According to DFT (r2SCAN), an O atom (bonded to 1 Ga and 2 Zn; 3.32 Å from the defect) at an O vacancy holding one H (charge +1; as H on metal; the missing O was bonded to 1 In, 2 Ga and 1 Zn; nearest metals Ga at 1.8 Å, Zn at 2.1 Å, In at 2.3 Å, Ga at 2.3 Å and Ga at 3.4 Å) in amorphous-phase InGaZnO4 (remark: not checked against measurements; a learned potential made the glass; without the cell's charged background, about 0.2 eV higher per unit of positive charge; with the core hole its sign may differ) has an initial-state oxygen 1s core-electron binding energy minus its mean value in the film without defects of -0.42 eV and an initial-state ΔBE(O 1s) vs. the same atom without the defect of 0.15 eV.